* Si0.125Ge0.875/In0.375Al0.5Ga0.125As0.25P0.75 on Ge(110): HSE06 + SOC (remark: this method failed a lab check: barrier for electrons) conduction-band edge of In$_{0.375}$Al$_{0.5}$Ga$_{0.125}$As$_{0.25}$P$_{0.75}$ above that of Si$_{0.125}$Ge$_{0.875}$ 0.207 eV
* K(110)/TaN-terminated Ta$_2$N(10$\bar{1}$1) interface: r2SCAN+rVV10 reversible work per unit area to separate the interface into two free surfaces 0.900 J m-2, metal–substrate work of adhesion W$_a$ (not exceeding 2σ_metal) 0.265 J m-2, equilibrium contact angle 0 degrees, equilibrium interface separation d$_{eq}$ 2.13 Å
* Fm-3m SrF2(111) on P42/nmc HfO2(100), fit 2: r2SCAN+rVV10 with HSE06 band edges valence-band edge of SrF$_2$ above that of HfO$_2$ -2.75 eV, conduction-band edge of SrF$_2$ above that of HfO$_2$ 0.0177 eV
* F-43m GaAs(110) on I4/mmm K2HgO2(001): r2SCAN+rVV10 work per unit area to separate the interface into two free surfaces 0.179 J m-2, shortest distance across the interface 3.43 Å, interface dipole 0.842 eV
* amorphous SiO2/HfO2 with an oxide layer of 75% Ac and 25% Ga: r2SCAN (remark: a learned potential made the glass) Δt (thickness added to the stack) 3.02 Å, formation energy per cation from the crystalline oxide -0.549 eV
* Nb$_3$Au(110) [Pm$\bar{3}$n] on a Na$_2$S$_5$(011) [Pnma] substrate, lattice match 2: r2SCAN+rVV10 (remark: this method failed a lab check: work of separation) work per unit area to separate the interface into two free surfaces 3.86 J m-2
* P63/mmc SrAgP(10-10) on P-4m2 AlInP2(100) [zincblende (110)]: r2SCAN+rVV10 with HSE06 band edges valence-band edge of SrAgP above that of AlInP$_2$ 1.18 eV, conduction-band edge of SrAgP above that of AlInP$_2$ -0.0618 eV
* film of Cu(100) [Fm$\bar{3}$m] on Bi$_2$TeO$_6$(010) [Cmce]: r2SCAN+rVV10 with HSE06 band edges (remark: this method failed a lab check: a barrier's change between two metals on one substrate) n-type SBH 0.354 eV, p-type SBH 2.61 eV
* P21/c SrNb2O6(010) on Fd-3m C(110): r2SCAN+rVV10 with HSE06 band edges valence-band edge of SrNb$_2$O$_6$ above that of C -1.96 eV, conduction-band edge of SrNb$_2$O$_6$ above that of C -2.76 eV
* P-3m1 SrMg2N2(10-11) on P63/mmc MoSe2(0001), fit 2: r2SCAN+rVV10 work per unit area to separate the interface into two free surfaces 0.523 J m-2, shortest distance across the interface 2.81 Å, interface dipole -1.22 eV
* YScO$_3$(100) [Pnma] deposited on BaSrTi$_2$O$_6$(100) [I4mm] [perovskite (110)]: r2SCAN+rVV10 with HSE06 band edges valence-band edge of YScO$_3$ above that of BaSrTi$_2$O$_6$ -0.224 eV, conduction-band edge of YScO$_3$ above that of BaSrTi$_2$O$_6$ 2.77 eV
* MoO$_3$(100) [Pnma] deposited on InGaSb$_2$(100) [P$\bar{4}$m2] [zincblende (110)]: r2SCAN+rVV10 with HSE06 band edges valence-band edge of MoO$_3$ above that of InGaSb$_2$ -2.55 eV, conduction-band edge of MoO$_3$ above that of InGaSb$_2$ 0.542 eV
* Au(100) [Fm$\bar{3}$m] on an AlNbO$_4$(001) [C2/m] substrate, lattice match 2: r2SCAN+rVV10 shortest distance across the interface 2.69 Å, interface dipole 0.668 eV
* ScNbO$_4$(010) [P2/c] on an AlF$_3$(01$\bar{1}$2) [R$\bar{3}$c] substrate: r2SCAN+rVV10 work per unit area to separate the interface into two free surfaces 1.12 J m-2, shortest distance across the interface 1.89 Å, interface dipole -2.63 eV
* Im-3m Ta(100) on Pna21 ZnSiN2(010): r2SCAN+rVV10 shortest distance across the interface 2.09 Å, interface dipole -0.423 eV
* P4/nmm NdOBr(001) on F-43m ErAuSn(100): r2SCAN+rVV10 work per unit area to separate the interface into two free surfaces 0.344 J m-2, shortest distance across the interface 2.87 Å, interface dipole -0.441 eV
* Cu(111) [Fm$\bar{3}$m] on an InGaO$_3$(0001) [P6$_3$/mmc] substrate: r2SCAN+rVV10 shortest distance across the interface 1.96 Å, interface dipole 0.465 eV
* CuCrO$_2$(1$\bar{1}$02) [R$\bar{3}$m] deposited on Ba$_3$TiS$_5$(001) [I4/mcm]: r2SCAN+rVV10 with HSE06 band edges valence-band edge of CuCrO$_2$ above that of Ba$_3$TiS$_5$ -0.669 eV, conduction-band edge of CuCrO$_2$ above that of Ba$_3$TiS$_5$ 0.387 eV
* Ba$_2$OTe(001) [P4/nmm] deposited on ZnO(10$\bar{1}$0) [P6$_3$mc]: r2SCAN+rVV10 with HSE06 band edges valence-band edge of Ba$_2$OTe above that of ZnO 1.36 eV, conduction-band edge of Ba$_2$OTe above that of ZnO 1.25 eV
* P2/c MgWO4(110) on Cmc21 BaZnF4(010), fit 2: r2SCAN+rVV10 with HSE06 band edges valence-band edge of MgWO$_4$ above that of BaZnF$_4$ 1.49 eV, conduction-band edge of MgWO$_4$ above that of BaZnF$_4$ -0.859 eV
* Au(001) on LiF(001) (rock salt structure): r2SCAN+rVV10 equilibrium interface separation d$_{eq}$ 2.93 Å
* Sn(100)/LaAlO$_3$(10$\bar{1}$4) interface: r2SCAN+rVV10 equilibrium interface separation d$_{eq}$ 2.16 Å
* La$_2$O$_3$(01$\bar{1}$1) [P$\bar{3}$m1] deposited on La$_2$O$_2$Te(101) [I4/mmm]: r2SCAN+rVV10 with HSE06 band edges valence-band edge of La$_2$O$_3$ above that of La$_2$O$_2$Te -2.58 eV, conduction-band edge of La$_2$O$_3$ above that of La$_2$O$_2$Te 0.0790 eV
* Cr$_3$C$_2$(001) [Pnma] on a Bi$_2$OS$_2$(001) [P4/nmm] substrate: r2SCAN+rVV10 (remark: this method failed a lab check: work of separation) work per unit area to separate the interface into two free surfaces 2.56 J m-2